Calculated properties

When Ti2Co3Ir (Pmn21) is calculated with DFT (r2SCAN) (remark: doubtful: it includes the strain energy of another functional's geometry), the mixing enthalpy with respect to Pnma TiIr2 and Pnma TiCo2 is 60.28 meV atom⁻¹.